{"formula": "CeScS2", "sg": "P-3m1", "xc": "DFT (PBE)", "bulk modulus [GPa]": 81}
{"formula": "MnFe2O4", "sg": "Cm", "xc": "r2SCAN+U", "density [g/cm³]": 4.96, "energy above competing phases [meV/atom]": 42, "expt.": "MnFe2O4 (spinel, Fd-3m): density = 5 g/cm³ (X-ray density)"}
{"formula": "Y2Fe3Ir", "sg": "P63/mmc", "xc": "DFT (PBE)", "largest atomic moment [μB]": 1.99, "magnetisation [T]": 0.00, "size of the spin polarisation at Fermi level [%]": 0.0, "lead of parallel spins over the best other order [meV per magnetic atom]": -9}
{"formula": "LiNi2AlO6", "sg": "C2/m", "xc": "DFT (r2SCAN)", "shear modulus [GPa]": 49, "Young's modulus [GPa]": 123}
{"formula": "Mn2MoGe", "sg": "I4/mmm", "xc": "DFT (r2SCAN)", "largest atomic moment [μB]": 3.45, "magnetisation [T]": 0.00, "size of the spin polarisation at Fermi level [%]": 0.0, "lead of parallel spins over the best other order [meV per magnetic atom]": -106.2}
{"formula": "Pb2OF2", "sg": "P-3m1", "xc": "DFT (r2SCAN)", "calculated band gap [eV]": 1.92}
{"formula": "LiMn6Ge6", "sg": "P6/mmm", "xc": "DFT (r2SCAN)", "density [g/cm³]": 6.93, "energy above competing phases [meV/atom]": 31, "cohesive energy [eV/atom]": 3.56, "states at Fermi level [per eV per atom]": 0.26}
{"formula": "Au3Zn", "sg": "Pmmn", "xc": "DFT (r2SCAN)", "density [g/cm³]": 16.37, "energy above competing phases [meV/atom]": 26, "cohesive energy [eV/atom]": 3.06, "states at Fermi level [per eV per atom]": 0.26}
{"formula": "Hf2Zr4BeGa3", "sg": "Amm2", "xc": "DFT (r2SCAN)", "volume [Å³/atom]": 19.2}
{"formula": "PdPtRh2Te4", "sg": "P-3m1", "xc": "r2SCAN+rVV10", "net magnetic moment [μB/atom]": 0.00}
{"formula": "BaPd(CO3)2", "sg": "R-3", "xc": "DFT (r2SCAN)", "remark": "the magnetic order is undecided", "net magnetic moment [μB/atom]": 0.20}
{"formula": "FeF4", "sg": "I4/mmm", "xc": "r2SCAN+U", "volume [Å³/atom]": 12.2}
{"formula": "ScInTe3", "sg": "Fddd", "xc": "hybrid DFT (HSE06)", "calculated band gap [eV]": 0.66}
{"formula": "tetragonal NaTaO3", "sg": "P4/mbm", "xc": "hybrid DFT (HSE06)", "calculated least direct gap [eV]": 4.20, "expt.": "NaTaO3 (perovskite, Pnma): band gap = 4.0 eV (approximate)"}
{"formula": "ClO2F3", "sg": "Pnma", "xc": "DFT (r2SCAN)", "formation energy [eV/atom]": -0.24}
{"formula": "NbW9", "sg": "P4/mmm", "xc": "DFT (r2SCAN)", "net magnetic moment [μB/atom]": 0.00}